Computed values

compound & symmetry & theory & volume [Å^3/atom] \\
\hline
BaSrScSbO₆ & Cm & GAM & 13.9 \\
Ti3Pd & Pm-3n & r2SCAN meta-GGA & 16.1 \\
TaRhPtMn & I-4m2 & DFT (PBEsol) & 14.4 \\
Ta₃B₂ & P4/mbm & DFT-LDA & 12.1 \\
Al₂BNP₂ & Cm & optPBE-vdW & 14.2 \\
LuNbO₄ & F-43m & BEEF-vdW & 31.7 \\
Hg₄Cd₃Se₂Te₅ & R3m & BEEF-vdW & 36.0 \\
Cu2HgSnS3Te & Cm & HSE06 hybrid DFT & 23.6 \\
La₂Se₃ & P2₁/m & DFT-LDA & 31.0 \\
Be2CdZnTe4 & P3m1 & HISS+SOC & 26.8 \\
In₅AlN₆ & P-4m2 & DFT-LDA & 14.3 \\
MgSc₂Cd & P4/mmm & DFT (PBEsol) & 21.6 \\